formula; space group; method; minimum first-shell distance around S [Å]; maximum first-shell S–neighbour separation r_max [Å]
CsKCd2SPo2; Cm; HSE06 hybrid DFT; 2.506; 2.511